DFT results

Task: estimate the GGA-PBEsol result for the intermetallic Ti<sub>4</sub>VGa<sub>5</sub>(101) surface (space group #123) (8.1 Å thin film).
Answer: specific surface energy 2.10 J/m^2

Q: What does HSE06 hybrid DFT give for the AlB<sub>3</sub>As<sub>4</sub>(11-20) surface (space group #160) (8.7 Å thin film)?
A: The theoretical band gap is 0.99 eV.

Task: estimate the r2SCAN meta-GGA result for intermetallic Ti<sub>2</sub>NiPd<sub>5</sub> (space group #139).
Answer: average volume per atom 14.3 Å^3/atom

Task: estimate the r2SCAN+rVV10 result for the (010) surface of Ca3SiO4Br2 (space group P-1) (14.6 Å film).
Answer: VBM depth below vacuum 6.19 eV

Task: estimate the HSE06 hybrid DFT result for Sn<sub>6</sub>Se<sub>3</sub>S<sub>2</sub> (space group #12).
Answer: density of states within about 0.4 eV of the Fermi energy 0.260 states/eV per atom

Q: What does vdW-DF-cx give for Pt<sub>Co</sub> (site 5 of 5) in intermetallic Ru<sub>4</sub>Rh<sub>3</sub>Co<sub>5</sub> (space group #156) (20% Pt substitution)?
A: The density of states within about 0.4 eV of the Fermi energy is 1.194 states/eV per atom, the spin polarisation in the vicinity of the Fermi level is -0.16 %, the net spin magnetisation per cell is 5.635 μ_B and the largest on-site spin moment is 1.672 μ_B.

Q: What does DFT-LDA give for Cu<sub>2</sub>ZnO<sub>4</sub> (copper zinc oxide) (space group #160)?
A: The density of states within about 0.4 eV of the Fermi energy is 0.711 states/eV per atom.

Task: estimate the r2SCAN meta-GGA result for Al<sub>i</sub><sup>0</sup> in In<sub>2</sub>Al<sub>4</sub>P<sub>5</sub>Sb (space group #156) (simulation box of 36 atoms) (remark: doubtful: the moment doesn't fit the electron count, so bands are partly filled on this k-mesh).
Answer: net spin magnetisation per cell 0.556 μ_B and largest on-site spin moment 0.049 μ_B

Q: What does PET-OMat-S (machine-learned potential) give for Al<sub>Ru</sub><sup>0</sup> in intermetallic Ru<sub>2</sub>CoPtAl<sub>4</sub> (space group #65) (32-site supercell, all Δμ = 0 relative to the elemental phases)?
A: The ΔE<sub>f</sub> is 1.13 eV.

Task: estimate the r2SCAN+D3(BJ) result for an atomically thin sheet of ordered W<sub>0.5</sub>Mo<sub>0.5</sub>S<sub>0.5</sub>Se<sub>1.5</sub> (space group #11) (1L).
Answer: theoretical minimum direct band gap 1.684 eV

Task: estimate the rVV10 result for Cu<sub>i</sub><sup>0</sup> in ordered Hf<sub>0.5</sub>Zr<sub>0.5</sub>SnS<sub>4</sub> (space group #10) (simulation box of 24 atoms) (remark: doubtful).
Answer: net spin magnetisation per cell 0.350 μ_B and largest on-site spin moment 0.032 μ_B

Task: estimate the HSE06 hybrid DFT result for SrYAuSe<sub>3</sub> (strontium yttrium gold selenide) (space group #63).
Answer: theoretical widest band gap in the vicinity of the Fermi level 2.007 eV and theoretical highest occupied to lowest unoccupied eigenvalue gap 2.007 eV

Q: What does HSE06 hybrid DFT give for a (001)-cut slab of intermetallic YFe<sub>4</sub>Sn<sub>6</sub> (about 9 Å thick, orientation given in the ordered crystal's axes, with silicon in place of the outermost tin)?
A: The theoretical band gap is 0.00 eV.

Task: estimate the mBEEF result for C<sub>i</sub><sup>0</sup> in Ba<sub>2</sub>Al<sub>7</sub>Ge (barium aluminum germanide) (space group #115) (simulation box of 40 atoms).
Answer: density of states within about 0.4 eV of the Fermi energy 0.243 states/eV per atom

Task: estimate the r2SCAN meta-GGA result for the (010) surface of TiNbMo5 (space group Fmm2) (11.2 Å film).
Answer: electron work function 4.55 eV

Q: What does r2SCAN meta-GGA give for a (100)-cut slab of intermetallic TaWMo (ca. 13 Å thick)?
A: The electron work function is 4.21 eV.

Task: estimate the HSE06 hybrid DFT result for S<sub>N</sub> in In<sub>4</sub>NP<sub>2</sub>As (space group #25) (1/4 substitution).
Answer: density of states within about 0.4 eV of the Fermi energy 0.098 states/eV per atom

Task: estimate the HSE06 hybrid DFT result for Sc4GeO8 (space group C2/m).
Answer: lattice parameter a 12.16 Å, lattice parameter b 3.090 Å, c-axis length 9.902 Å, density ρ 4.076 g cm⁻³, ⟨d<sub>NN</sub>⟩ 1.965 Å and lattice parameter β (conventional cell) 123.6 °

Task: estimate the GGA-PBEsol result for Ni substituting for Zn in YSc2Zn (space group P4/mmm) (1 in 8).
Answer: density of states within about 0.4 eV of the Fermi energy 1.279 states/eV per atom

Q: What does GAM give for the intermetallic Ag<sub>5</sub>Ga<sub>4</sub>(110) surface (space group #139) (21.0 Å thin film) (remark: doubtful: the cells may differ in a second way, such as a distortion that only some of them made, so their differences needn't come from the stated change)?
A: The electron work function is 4.14 eV.

Q: What does SG4 give for the intermetallic La<sub>8</sub>CuSn<sub>2</sub>(010) surface (space group #2) (12.9 Å thin film)?
A: The density of states within about 0.2 eV of the Fermi energy is 0.994 states/eV per atom.

Q: What does HSE06+D3(BJ) give for Ga<sub>Cd</sub> (site 1 of 2) in MgCd<sub>2</sub>Sn<sub>3</sub>O<sub>6</sub> (magnesium cadmium tin oxide) (space group #1) (1/4 substitution) (remark: doubtful: it includes the strain energy of another functional's geometry)?
A: The energy of substitution is 0.55 eV.

Task: estimate the GGA-PBEsol result for intermetallic NbNiSn (space group #216).
Answer: density of states within about 0.2 eV of the Fermi energy 1.257 states/eV per atom, average Fermi velocity 2.273 10⁵ m/s, Hill shear modulus 69.89 GPa, E<sub>VRH</sub> 182.8 GPa, elastic constant C<sub>11</sub> 263.2 GPa and elastic constant C<sub>12</sub> 106.5 GPa

Task: estimate the SevenNet-0 (machine-learned potential) result for AgCuGa<sub>2</sub>TeSe<sub>3</sub> (space group #1).
Answer: formation energy -0.42 eV/atom